Computed values

monoclinic NaCu3Se2 (C2/m); r2SCAN+rVV10; density ρ 5.78 g/cc; energy above the convex hull of competing phases 33 meV atom⁻¹; cohesive energy 3.59 eV/atom
tetragonal CeScSb (I4/mmm); r2SCAN+rVV10; density ρ 6.09 g/cc; energy above the convex hull of competing phases -28 meV atom⁻¹; cohesive energy 4.75 eV/atom; electronic DOS g(EF) 0.66 per eV per atom
Ta2WRe (Fm-3m), dilute Cu solute; r2SCAN meta-GGA; enthalpy of dissolution per Cu atom 0.89 eV; solution enthalpy ΔH_sol of Cu at the solid solubility limit 0.89 eV; change in crystal volume on incorporating a single copper impurity -2.5 Å3; solution enthalpy difference (at saturation minus from the element) 0.00 eV
orthorhombic BeSiN2 (Pna21), carriers: holes; HSE06 hybrid DFT; minimum effective mass of holes over all directions at the HSE06 level 0.79 m0; HSE06-calculated hole mass mh along the highest-mass direction 2.57 m0; HSE06 hole DOS mass 1.96 m0; assured hole density-of-states effective mass (HSE06) 1.96 m0; hole Fermi surface complexity factor (HSE06) 1.6; assured p-type complexity factor at the HSE06 level 1.6
orthorhombic ErNiAl4 (Cmcm); r2SCAN meta-GGA; RMS Fermi velocity vF,rms 6.16 10⁵ m/s
monoclinic ZnGeAsP (Cc); the study of doping limits (r2SCAN, against HSE06's band edges); p-type doping limit above the VBM -0.26 eV; n-type pinning energy below the CBM 0.43 eV
monoclinic LaCu3Si2 (C2/m); RPBE (remark: −1.79 eV on another face); S adsorption energy (RPBE) -2.12 eV
YInO3 (P63cm), (11-20) surface; the study of adsorption in HSE06 (starting from r2SCAN's structures); energy of fluorine adsorption with the Heyd–Scuseria–Ernzerhof (HSE06) functional 1.06 eV
orthorhombic PbGe7O16 (Immm); r2SCAN meta-GGA; theoretical band gap 1.7 eV
cubic Mg32SnSi15 (Im-3m); r2SCANh; density ρ 2.13 g/cc; energy above the convex hull of competing phases 4 meV atom⁻¹
tetragonal NiRhAs (P4/nmm), (0 0 1) face; RPBE; O adsorption energy (RPBE) 1.76 eV; *OH adsorption energy ΔE from RPBE 0.81 eV; O adsorption energy minus OH adsorption energy (RPBE) 0.96 eV
Mn2NbS6 (C2/m); r2SCAN+U+rVV10; volume 20 Å3/atom
orthorhombic Y2IrO6 (P212121); r2SCAN meta-GGA; largest atom-resolved magnetic moment 1.11 μB; Js 0.00 T; energy of the lowest non-ferromagnetic order relative to the ferromagnetic state -25 meV per magnetic atom
Bi12SiO20 (I23), Pb on Bi's site; derived from HSE06, and from the study of a defect (r2SCAN, against HSE06's band edges); impurity acceptor level depth, measured from the closest band edge 0.90 eV
cubic MgAuIn (F-43m), (1 1 1) face; r2SCAN+rVV10; surface energy 0.9 J/m²
monoclinic Cd2Sn2As3P (C2); r2SCAN+rVV10; formation enthalpy -0.2 eV/atom